Simulation summary

| compound | symmetry | functional | calculated least direct gap with spin-orbit coupling [eV] |
|---|---|---|---|
| monoclinic Na₂ThSnTe₄ | #10 | r²SCAN+rVV10 | 1.08 |
| monoclinic Cs₂PbF₈ | #12 | r2SCAN | 3.12 |
| Mg2BiH | Pnma | r2SCAN | 0.92 |
| trigonal SrSn(PO₄)₂ | #147 | r2SCAN | 4.98 |
| monoclinic TlTaS₄ | #15 | r²SCAN+rVV10 | 1.21 |
| SnGe3Se4 | Pmn21 | r²SCAN+rVV10 | 0.36 |
| hexagonal PbCdOS | #186 | r2SCAN | 2.15 |
| orthorhombic AuScO₃ | #65 | r2SCAN | 1.27 |
| NH4AlI4 | I41/a | r²SCAN+rVV10 | 3.28 |
| monoclinic InRhI₆ | #5 | r²SCAN+rVV10 | 1.45 |
| monoclinic Rb₂TiI₄Cl₂ | #12 | r²SCAN+rVV10 | 1.11 |
| monoclinic Ac₆AsP₅ | #12 | r²SCAN+rVV10 | 0.22 |
| C17H19IrOS | P-1 | r²SCAN+rVV10 | 2.02 |
| Rb2CeTe3 | C2/m | r²SCAN+rVV10 | 0.74 |
| monoclinic C₄H₈Cl₂O₂Sn | #14 | r²SCAN+rVV10 | 5.32 |
| orthorhombic NaPbCuO₄ | #74 | r2SCAN | 0.64 |
| monoclinic Pb₂Br₃Cl | #12 | r²SCAN+rVV10 | 2.81 |
| tetragonal Cs₂TlIBr₂ | #139 | r²SCAN+rVV10 | 2.71 |
| monoclinic RbTlTe₅ | #8 | r²SCAN+rVV10 | 0.41 |
| tetragonal Na₂InGaTe₄ | #82 | r²SCAN+rVV10 | 1.70 |
| triclinic C₆H₁₆F₂N₂O₆SU | #2 | r²SCAN+rVV10 | 2.46 |
| SrSn4Se5 | Immm | r²SCAN+rVV10 | 0.25 |
| orthorhombic MgZnTe₂ | #33 | r²SCAN+rVV10 | 2.24 |
| LiAcW2O8 | P-1 | r2SCAN | 4.05 |
| tetragonal Ra₄PbS₅ | #79 | r²SCAN+rVV10 | 2.65 |
| monoclinic AuSbSe | #7 | r²SCAN+rVV10 | 0.43 |
| rhombohedral Tl₄SrCl₆ | #167 | r²SCAN+rVV10 | 3.66 |
| monoclinic La₃Mg₂SbO₉ | #14 | r2SCAN | 4.40 |
| monoclinic Na₂Zn₃SnP₄ | #8 | r2SCAN | 0.57 |
| orthorhombic Tl₅PSe₄Cl₂ | #38 | r²SCAN+rVV10 | 1.06 |
| C13H11ClN2OPt | P-1 | r²SCAN+rVV10 | 1.05 |
| monoclinic Cs₂PbCd₂Te₄ | #12 | r²SCAN+rVV10 | 1.45 |